DFT results

| Crystal | Space group | Method | Elastic Debye temperature [K] | experiment |
|---|---|---|---|---|
| rock-salt InN | Fm-3m | PBE | 479.9 | InN (P63mc): Debye temperature 660 K (298 K) |